DFT results

Task: estimate the r2SCAN result for a magnesium-on-zirconium substitution in triclinic ordered Hf0.5Zr0.5O2 in #2 (ordered phase of the alloy).
Answer: number of unpaired spins in charge state 0 0.0, number of unpaired spins in charge state -1 1 and number of unpaired spins in charge state -2 0.0

Task: estimate the r2SCAN result for copper in an interstitial position in indium(III) phosphide (InP) (lowest-energy state along the hop path) (remark: this method missed its lab check).
Answer: lowest eigenvalue of the elastic dipole tensor in charge state +1, with the Fermi level at the VBM (positive for lattice expansion) 3.3 eV, intermediate principal component of the defect elastic dipole in charge state +1, Fermi energy at the valence-band maximum, positive for a defect that expands the host 3.3 eV and maximum principal elastic dipole, charge +1, EF − E_VBM = 0 (positive for expansion) 5.1 eV

Q: What does transition-state theory on rev-vdW-DF2//r2SCAN+rVV10 (no better than guessing on published processes) give for the initial uptake of bis(2,4-dimethylpentadienyl)ruthenium with no inhibitor on pristine Ru(0001) against a methylated amorphous SiO2 model of SiOCH bearing 2.8 Si-CH3 and 1.4 OH groups per nm² (under 10 Pa of precursor) (remark: this method missed its lab check on sticking probabilities; first steps on ideal surfaces, not a film's selectivity; one patch of a glass that a learned potential made; the slab may have a lower form; this approach missed its lab check on selectivity; uptake on Ru(0001) may be too high; uptake on SiOCH may be too low)?
A: The base-10 logarithm of the uptake rate on Ru(0001) relative to SiOCH at 150 °C is 11.5, the base-10 logarithm of the uptake rate on Ru(0001) relative to SiOCH at 250 °C is 10.2 and the base-10 logarithm of the uptake rate on Ru(0001) relative to SiOCH at 350 °C is 9.3.

Task: estimate the r2SCAN result for an O atom (bonded to 1 In, 1 Ga and 1 Zn; to 1 In, 1 Ga and 2 Zn without the defect; 2.31 Å from the defect) at interstitial H (charge -1; as a hydroxyl; nearest metals In at 2.5 Å, In at 2.5 Å, In at 2.6 Å, Zn at 2.9 Å and Ga at 3.1 Å) in a-InGaZnO4 (remark: such values missed their lab check; a learned potential made the glass; metals trap two of the electrons, and in HSE06 such forms are almost never as stable as charge +1; includes a lasting rearrangement of the glass).
Answer: ¹⁷O quadrupolar coupling constant C_Q 4.65 MHz and quadrupolar asymmetry parameter ηQ 0.55

Task: estimate the ωB97M-V//ωB97X-D3(BJ) result for gaseous Ni(OAc)2 (name: bis(acetato)nickel) (remark: a ground state's spin is unsure).
Answer: Ni 3d weight in the hole orbital created by vertical ionization 92 %, O 2p weight in the hole orbital created by vertical ionization 8 % and rms radius of the orbital vacated by ionization without geometry relaxation 0.9 Å

Q: What does PBEsol (partly with r2SCAN force constants) + T-matrix and Boltzmann transport give for a molybdenum-on-aluminum substitution in aluminum arsenide (AlAs) (defect conc. 1E20/cm3, q = +1, 2 unpaired e⁻, excl. free-carrier scattering) (remark: the same calculation in r2SCAN missed its lab check on dopants that give free carriers; the defect's scattering is probably a little low; leaves out scattering by the defect's spin or reorientation)?
A: The mean phonon-defect scattering rate τ⁻¹ at a frequency of 0.5 THz is 0.035 ns⁻¹, the mean phonon-defect scattering rate τ⁻¹ at a frequency of 1 THz is 0.71 ns⁻¹, the mean phonon-defect scattering rate τ⁻¹ at a frequency of 1.5 THz is 6.7 ns⁻¹, the mean phonon-defect scattering rate τ⁻¹ at a frequency of 2 THz is 84 ns⁻¹, the mean phonon-defect scattering rate τ⁻¹ at a frequency of 3 THz is 55 ns⁻¹ and the mean phonon-defect scattering rate τ⁻¹ at a frequency of 4 THz is 52 ns⁻¹.

Task: estimate the HSE06 ΔSCF on r2SCAN geometries result for C on O's site next to C on O's site in monoclinic ZrO2 in P21/c (charge +2, on the O site with 3 Zr at 2.05 to 2.16 Å, atom: C with 1 C at 1.25 Å and 3 Zr at 2.38 to 2.72 Å, part of the defect) (remark: such values missed their lab check).
Answer: C 1s binding energy minus that of interstitial carbon in charge state +4 -8.31 eV

Task: estimate the rev-vdW-DF2//r2SCAN+rVV10 result for the reaction Hf(NMe2)4 → Hf(NMe2)3* + NMe2* (Hf(NMe2)4 = tetrakis(dimethylamido)hafnium) at a full inhibitor layer of pivalic acid (bound by tBuCOOH → C5H9O2* + ½ H2; 3.8 per nm²) on bare (0001) face of ruthenium (supercell area of 1.57 nm²) (remark: not checked against measurements; from a constrained structure, not a true saddle).
Answer: ΔE‡ relative to the separated reactants 5.06 eV, activation barrier relative to the adsorbed state 5.63 eV and change in transition-state energy on inhibition, inhibited minus uninhibited, most favourable site on each surface 7.62 eV

Q: What does r2SCAN+rVV10 give for the reaction Sr-O + H2O → Sr-OH + H-O of one molecule with one Sr-O bond in SrTiO3 (amorphous) (at one 2.41 Å bond picked for a low product, with the attacked Sr bonded to 7 O, and the leaving O to 1 Ti and 3 Sr at angles of 98°, 112° and 116° to the bond, with the molecule beside it, before it reacts) (remark: a learned potential made the glass; other bonds change too)?
A: The Bader charge on the attacked Sr atom is 1.64 e, the Bader effective charge of the departing O atom is -1.27 e, the net Bader charge on the reacting molecule's O is -1.40 e and the AIM charge on the hydrogen atom being transferred is 0.63 e.

Q: What does PBEsol give for a 3-atom Sn cluster on α-cristobalite SiO2(101) with 4.9 single silanols per nm² (lowest form found, unreacted with the surface) (remark: the same calculation in r2SCAN+rVV10 missed its lab check; may include a change of the surface itself; the program warned about an electronic state)?
A: The per-atom atomisation energy of the adsorbed cluster into gas-phase atoms, leaving the clean slab is 2.14 eV.

Q: What does DD-PBE0 on HSE06 geometries give for a gallium-site vacancy in gallium(III) arsenide (GaAs) (charge 0, spin 3/2, about C3v symmetry, nucleus: As with 4 Ga at 2.45 to 2.47 Å, 7.96 Å from the atom with the most spin, mean of 3 alike) (remark: the isotropic part lacks core polarization)?
A: The ⁷⁵As isotropic hyperfine coupling constant a_iso is 6.63 MHz and the ⁷⁵As anisotropic hyperfine constant b (A∥ = a + 2b) is 4.84 MHz.

Task: estimate the r2SCAN+rVV10 result for Sn on As's site in monoclinic As2Se3 in P21/c (on the 4e site with 3 Se neighbours at a mean 2.42 Å).
Answer: nearest-neighbor Sn-Se distance (charge state +1) 2.53 Å, distance of the Sn atom from the lattice site, charge +1 0.38 Å, nearest-neighbor Sn-Se distance (charge state 0) 2.62 Å, distance of the Sn atom from the lattice site, charge 0 0.11 Å, nearest-neighbor Sn-Se distance (charge state -1) 2.69 Å and distance of the Sn atom from the lattice site, charge -1 0.34 Å

Task: estimate the r2SCAN-D4//ωB97X-D3(BJ) result for H⁻ production by DEA to gas-phase SiHBr2I with SiBr2I as the neutral fragment (remark: not checked against measurements).
Answer: thermochemical onset at 0 K 2.76 eV

Task: estimate the transition-state theory on CCSD(T)//PBE0-D3(BJ) result for the gas-phase reaction SeH(vinyl) → Se + C2H4 (remark: not checked against measurements; the products need a change of spin).
Answer: log10(k∞/s⁻¹) at 200 °C -6.3, log10(k∞/s⁻¹) at 300 °C -2.9 and log10(k∞/s⁻¹) at 400 °C -0.5

Task: estimate the RPBE//rev-vdW-DF2 result for SiH adsorbed on Si-terminated NbSi2(10-12) (remark: the same calculation in rev-vdW-DF2 missed its lab check).
Answer: ΔEf [SiH4(g)/H2(g) reference] -0.47 eV

Task: estimate the transition-state theory on rev-vdW-DF2//r2SCAN+rVV10 result for the reaction [C4H7O]* + Mo(cht)(CO)3 → [C4H7O]Mo(cht)(CO)2* + CO (Mo(cht)(CO)3 = tricarbonyl(cycloheptatriene)molybdenum) at a full inhibitor layer of butanal (bound by butanal → C4H7O* + ½ H2; 5.9 per nm²) on bare (110) face of molybdenum (1.54 nm² surface unit cell, gas-phase pressure of 10 Pa) (remark: not checked against measurements; from a constrained structure, not a true saddle; the final products' energy is unknown; with estimated vibrations).
Answer: log10(net TOF / s⁻¹) at 150 °C, without competing reactions -47.0, log10(net TOF / s⁻¹) at 250 °C, without competing reactions -38.9 and log10(net TOF / s⁻¹) at 350 °C, without competing reactions -33.3

Task: estimate the r2SCAN+rVV10 result for B-doped rocksalt Al0.67Sc0.33N with 4.17% of the cation sites substituted (cell and ions relaxed to zero stress, single Al30Sc16B2N48 SQS cell) (remark: not checked against measurements).
Answer: unit-cell parameter a 4.221 Å

Q: What does r2SCAN+rVV10 give for an As dangling bond (backed by two Ga and one As) near the interface of Al2O3 on As-terminated GaAs(001) (1.6 Å into the GaAs from interface 2, the lower As-terminated (001) face of GaAs against Al2O3, total charge 0, reaction: As• + H2 → As-H + H) (remark: one path at one site in one model; the bonds that change differ from those named; the released atom ends up bonded, not free; not checked against measurements)?
A: The activation energy for the reverse reaction, Ea,r is 0.23 eV.

Task: estimate the r2SCAN+rVV10//rev-vdW-DF2 result for Mo(NH3)Br2 on Mo/N-terminated β-Mo2N(001) (remark: the same calculation in rev-vdW-DF2 missed its lab check; some starts fell apart, so it may be short-lived).
Answer: formation energy referenced to solid Mo and gas-phase HBr, NH3 and H2 -4.56 eV

Q: What does ωB97M(2)//PBE0-D3(BJ) give for the gas-phase reaction Ti(N(CH3)2)3Cp → Ti(CH3NCH2)(N(CH3)2)Cp + HN(CH3)2 (remark: not checked against measurements)?
A: The molar reaction enthalpy at 298 K is 158.3 kJ/mol.

Q: What does r2SCAN + T-matrix and Boltzmann transport give for a zirconium-on-boron substitution in c-boron nitride (defect charge +1, conc. 1E20 cm-3, temp. 300 K, relaxation-time approx., w/o free-carrier scattering) (remark: this method missed its lab check on dopants that give free carriers; the defect's scattering is probably a little low)?
A: The frequency below which phonons carry 50% of the heat is 12 THz and the phonon mean free path at 50% cumulative thermal conductivity is 74 nm.

Task: estimate the HSE06 result for In in I4/mmm (r2SCAN structure).
Answer: ρλ along the a axis at constant λ 7.46 ×10⁻¹⁶ Ω m², product of bulk resistivity and electron mean free path for current along c, with constant mean free path 7.12 ×10⁻¹⁶ Ω m² and resistivity scaling figure of merit ρλ (constant-λ approximation, from orientation-averaged σ) 7.35 ×10⁻¹⁶ Ω m²

Q: What does ωB97M-V//ωB97X-D3(BJ) give for OsOCl4⁻(g) → OsOCl3⁻(g) + Cl(g) (remark: not checked against measurements; far from the other functionals)?
A: The ΔE_diss(0 K) is 2.77 eV.

Q: What does RPBE//rev-vdW-DF2 give for the reaction Al(CH3CH(CH2)CH3)2(Cp)* → Al(CH3CH(CH2)CH3)(Cp)* + CH3CH(CH2)CH3* on Al-terminated γ-TiAl(110) (remark: the saddle has no imaginary mode on a rigid slab)?
A: The apparent activation energy relative to the gas-phase reactant is 0.90 eV.

Q: What does r2SCAN-D4/SMD//B3LYP-D4 give for the aqueous cleavage of the Si-O bond of SiH2(OSiH3)-OSiH3 (a cluster model of hydrogen silsesquioxane) by acid hydrolysis with H3O⁺ (3 additional explicit H₂O, etchant at 1 mol L⁻¹, associative reaction path) (remark: this method missed its lab check; the change with temperature is unreliable; probably too high, as the hydronium must stay beside the bond)?
A: The decadic logarithm of the Eyring–Polanyi rate per bond in s⁻¹ at 80 °C with etchant at 1 mol dm⁻³ is -0.2 and the decadic logarithm of the Eyring–Polanyi rate per bond in s⁻¹ at 160 °C with etchant at 1 mol dm⁻³ is 0.4.

Task: estimate the r2SCAN-D4//ωB97X-D3(BJ) result for the gas-phase ion-pair formation e⁻ + SnF4(NMe3) → SnF4⁻ + NMe3⁺ + e⁻ (remark: not checked against measurements).
Answer: thermochemical onset at 0 K 6.43 eV

Task: estimate the r2SCAN+rVV10//rev-vdW-DF2 result for Ir(CH3NC(CH3)NCH2)(CO)2 on Ir(111) (remark: the same calculation in rev-vdW-DF2 missed its lab check).
Answer: E_f [Ir(s)/CH4(g)/NH3(g)/H2O(g)/H2(g) references] 6.51 eV

Task: estimate the scalar-relativistic LDA result for a neutral V atom interacting with a neutral Pd atom in vacuum (state: lowest found, energy reference: free atoms) (remark: not checked against measurements).
Answer: interatomic potential at 0.25 Å 10779.3 eV, interatomic potential at 0.3 Å 7030.9 eV, interatomic potential at 0.35 Å 4712.0 eV, interatomic potential at 0.4 Å 3289.1 eV, interatomic potential at 0.45 Å 2361.7 eV and interatomic potential at 0.5 Å 1739.5 eV

Task: estimate the r2SCAN result for diffusion of gallium-site aluminum via gallium vacancies in gallium(III) phosphide (GaP) (path: the lowest for long-range travel, charge -3) (remark: a rival form or path lies close; not checked against measurements).
Answer: lowest principal value of the migration dipole tensor, P_saddle − ⟨P_ground⟩ with the ground state averaged over its orientations (positive when it dilates the lattice) -4.2 eV, intermediate principal value of the saddle-point elastic dipole tensor relative to the orientation-averaged ground state (positive = expansive) -1.0 eV and highest principal value of the activation elastic dipole tensor (saddle point minus orientation-averaged ground state, positive for expansion) 5.5 eV

Q: What does LDA on PBEsol geometries give for randomly placed Si atoms on W sites in hexagonal tungsten carbide (WC) in #187 (12% of W sites, equivalent to 5.9 per 100 total lattice sites) (remark: some light atoms bonded to each other)?
A: The g(EF), electronic density of states per atom at the Fermi level is 0.23 states/(eV atom).

Q: What does harmonic transition-state theory on r2SCAN+rVV10//rev-vdW-DF2 give for the reaction CoH(PF3)2* → Co(PF3)2* + H* on Co/Si-terminated CoSi(100) (remark: the same calculation in rev-vdW-DF2 missed its lab check on barriers; a bond is so stretched that an adsorbate may be little more than its pieces; the energy of spin polarization is rev-vdW-DF2's; the slab's lower magnetic state isn't used)?
A: The common logarithm of the rate constant of the back reaction in s⁻¹ per site, at 300 °C and unit coverages is 10.1.

Task: estimate the r2SCAN-D4//ωB97X-D3(BJ) result for the gas-phase dissociative ionization e⁻ + BClI2 → BI2⁺ + Cl + 2 e⁻ (remark: not checked against measurements).
Answer: thermochemical onset at 0 K 11.71 eV